At the DD-PBE0 on HSE06 geometries level, N on O's site next to Si on Al's site in theta-Al2O3 (C2/m) (charge +1, spin 1/2, on the Al site with 4 O at a mean 1.77 Å and the O site with 3 Al at a mean 1.79 Å, about C1 symmetry, nucleus: O with 3 Al at 1.76 to 1.88 Å, 2.73 Å from the atom with the most spin) shows a ¹⁷O Fermi contact term of -2.00 MHz, an anisotropic ¹⁷O hyperfine coupling constant b (A∥ = a + 2b) of -2.59 MHz, a nuclear quadrupole coupling constant of ¹⁷O of 2.96 MHz and a local spin population from Voronoi analysis of 0.012 electrons. According to HSE06 hybrid DFT, the Sr–Ge complex (Sr_Zr–Ge_Zr) in m-zirconium(IV) oxide (charge -1, spin 1/2, about C1 symmetry, nucleus: O with 3 Zr at 2.05 to 2.18 Å, 2.72 Å from the atom with the most spin) (remark: this charge is never the stable one) has a ¹⁷O Fermi contact term of -2.55 MHz, an anisotropic ¹⁷O hyperfine coupling constant b (A∥ = a + 2b) of -2.53 MHz, a local spin population from Voronoi analysis of 0.013 electrons and an integrated p spin density inside the atomic PAW sphere of 0.012 electrons. At the DD-PBE0 on HSE06 geometries level, the Cu–S complex (Cu_i–S_O) in monoclinic hafnium(IV) oxide (charge +2, spin 1/2, on the O site with 3 Hf at a mean 2.08 Å, about C1 symmetry, nucleus: O with 3 Hf at 2.08 to 2.10 Å, 4.67 Å from the atom with the most spin) shows a ¹⁷O Fermi contact term of -5.32 MHz, an anisotropic ¹⁷O hyperfine coupling constant b (A∥ = a + 2b) of -2.31 MHz, a nuclear quadrupole coupling constant of ¹⁷O of -1.21 MHz and a local spin population from Voronoi analysis of 0.014 electrons. At the PBEsol on HSE06 geometries level, the Si–C complex (Si_Ga–C_O) in beta-gallium sesquioxide (charge 0, spin 1/2, on the Ga site with 4 O at a mean 1.84 Å and the O site with 3 Ga at a mean 1.87 Å, about C1 symmetry, nucleus: O with 3 Ga at 1.85 to 1.94 Å, 2.97 Å from the atom with the most spin) shows a ¹⁷O Fermi contact term of -8.38 MHz, an anisotropic ¹⁷O hyperfine coupling constant b (A∥ = a + 2b) of -5.05 MHz, a nuclear quadrupole coupling constant of ¹⁷O of 6.52 MHz and a local spin population from Voronoi analysis of 0.035 electrons. At the HSE06 hybrid DFT level, the Y–W complex (Y_Hf–W_Hf) in ordered Hf0.5Zr0.5O2 (Pc) (polar orthorhombic phase, Hf and Zr in alternate (001) planes, charge -1, spin 1, about C1 symmetry, nucleus: O with 1 W at 2.10 Å, 2 Zr at 2.17 to 2.25 Å and 1 Hf at 2.23 Å, 2.1 Å from the atom with the most spin) shows a ¹⁷O Fermi contact term of 1.35 MHz, an anisotropic ¹⁷O hyperfine coupling constant b (A∥ = a + 2b) of 1.97 MHz, a nuclear quadrupole coupling constant of ¹⁷O of 1.55 MHz, a nuclear quadrupole coupling asymmetry η of 0.85, a local spin population from Voronoi analysis of 0.060 electrons and an integrated p spin density inside the atomic PAW sphere of 0.013 electrons.